First-principles data

1. bond-switch-generated a-SiO₂ of normal density, one N2 molecule, bottleneck geometry for a single cell: centre to nearest atom of the empty glass 2.03 Å, ring composition 8 Si and 8 O, shortest guest–glass separation N···O 2.52 Å: transition-state theory on r2SCAN+rVV10 (remark: this method missed its lab check on average over such films; the glass is a bond-switching model; the top is approximate, as no saddle converged; uncertain by an order of magnitude or more; this model of silica is too open, and so too permeable) log10 permeability coefficient (mol m⁻¹ s⁻¹ Pa⁻¹) for that cell at 25 °C, dilute gas -32.5, log10 permeability coefficient (mol m⁻¹ s⁻¹ Pa⁻¹) for that cell at 200 °C, dilute gas -26.0, log10 permeability coefficient (mol m⁻¹ s⁻¹ Pa⁻¹) for that cell at 400 °C, dilute gas -22.7, log10 permeability coefficient (mol m⁻¹ s⁻¹ Pa⁻¹) for that cell at 900 °C, dilute gas -19.2
2. organosilicate glass (SiCOH) with two methyl groups to three Si (modelled as Si27C18O45H54), one Ne atom: transition-state theory on r2SCAN+rVV10 (remark: not checked against measurements; the glass is a bond-switching model; uncertain by an order of magnitude or more; a real film may be far more permeable; in some cells a lower path may be missing, or the top is approximate, as no saddle converged) log10 permeability in mol/(m s Pa) at 25 °C (dilute-gas limit, median of 5 cells) -13.6, log10 permeability in mol/(m s Pa) at 200 °C (dilute-gas limit, median of 5 cells) -13.4, log10 permeability in mol/(m s Pa) at 400 °C (dilute-gas limit, median of 5 cells) -13.2